Computed values

- MgIn$_{2}$SnN$_{4}$ (Pmm2): WC electronic DOS in a window of about ±0.2 eV centered on the Fermi energy 0.050 states/eV per atom
- Si$_{3}$GeC$_{6}$ (Cm): DFT (r2SCAN) calculated smallest valence-to-conduction band gap at the same k-point 1.331 eV
- Tl$_{4}$HClBr$_{2}$ (P2/m): DFT-PBEsol shear sound speed (polycrystalline) 0.966 km/s, Debye temperature from elastic constants 104.2 K
- CoAuAg$_{4}$Sn$_{6}$ (P$\bar{3}$m1): MACE-MPA-0 (machine-learned potential) (remark: without LO-TO splitting) ω$_{max}$(Γ) 178 1/cm
- CN$_{6}$O (Pnma), +1.5% equibiaxial strain in (001): rev-vdW-DF2 (remark: doubtful: the pseudopotential, basis or grid may have caused an error) total energy per atom referenced to zero strain 0.043 meV/atom, average in-plane stress (tensile positive) 0.310 GPa
- TaAl$_{5}$ (R32): hybrid DFT (HSE06) E$_{f}$ -0.24 eV per atom
- Sn3Ge2 (Imm2), -1.5% uniaxial strain along [001]: DFT (r2SCAN) volume 29.8 Å3/atom
- TlScO$_{2}$ (Ima2): DFT (r2SCAN) calculated energy gap 3.02 eV
- BaNdPt$_{4}$ (F$\bar{4}$3m): DFT-PBEsol electronic DOS in a window of about ±0.2 eV centered on the Fermi energy 1.641 states/eV per atom, spin polarisation in the vicinity of the Fermi level 56.40 %, largest on-site spin moment 3.128 Bohr magnetons
- BaCrSe$_{3}$ (Pm$\bar{3}$m), at the lattice parameters of BaMoSe$_{3}$: PET-OMat-S (machine-learned potential) longitudinal wave velocity of the polycrystalline aggregate 3.175 km/s, shear sound speed (polycrystalline) 1.237 km/s, Debye temperature from elastic constants 141.0 K
- PbSi$_{6}$C$_{3}$ (R3m): mBEEF electronic DOS in a window of about ±0.2 eV centered on the Fermi energy 0.137 states/eV per atom
- PtNiCu$_{2}$Al$_{6}$ (P3m1): WC (remark: doubtful: it includes the strain energy of another functional's geometry) E$_{f}$ -0.52 eV per atom
- MnAs2O6 (P-31m), spins up-up-down: MS1 magnetic moment per atom 0.19 μB per atom
- Cs$_{2}$KRhF$_{6}$ (Fm$\bar{3}$m): DFT (LDA) electron band mass 1.90 m_e
- hexagonal lanthanum oxide, [0001], [1$\bar{1}$00] shear strain component = +1.2%: hybrid DFT (HSE06) mean nearest-neighbour distance 2.426 angstrom, shortest La nearest-neighbour distance 2.355 angstrom, largest La–ligand distance in the first coordination shell 2.746 angstrom
- BaRh$_{2}$Sn (P6$_{3}$/mmc): DFT (r2SCAN) electronic DOS in a window of about ±0.2 eV centered on the Fermi energy 0.645 states/eV per atom
- SbAlCl6 (C2/m), +1% biaxial strain in the (010) plane, other dimensions held: r²SCAN+D3(BJ) total energy per atom referenced to zero strain -0.084 meV/atom, average in-plane stress (tensile positive) 0.168 GPa
- C$_{6}$H$_{6}$N$_{2}$O$_{2}$Te (P$\bar{1}$): rVV10 m$_{h}$* (harmonic average over directions) 2.181 m_e
- CsCl-type VRu, +2.4% uniaxial deformation along [111], cell otherwise fixed: AM05 electronic DOS in a window of about ±0.2 eV centered on the Fermi energy 1.683 states/eV per atom, avg. Fermi velocity v$_{F}$ 2.955 10⁵ m/s, total energy per atom referenced to zero strain 9.332 meV/atom, uniaxial normal stress (compression negative) 9.392 GPa
- Sr2ReRhO6 (R-3, rhombohedral): optB88-vdW magnetic moment per atom 0.13 μB per atom
- Cu4ScInAl2S4Se4 (C2), +2% biaxial strain in the (100) plane: DFT (r2SCAN) electron band mass 0.20 m_e
- KCdCrBr$_{6}$ (P312), +0.5% equibiaxial strain in (0001): SevenNet-l3i5 (machine-learned potential) volume 34.7 Å3/atom
- CoIr2Ni3GeSi5 (Pmm2): DFT-PBEsol magnetic moment per atom 0.04 μB per atom
- W$_{2}$Ir$_{3}$Ru$_{3}$ (P$\bar{3}$m1), at the lattice parameters of Nb$_{2}$Ir$_{3}$Ru$_{3}$: DFT (r2SCAN) bulk modulus K 310 GPa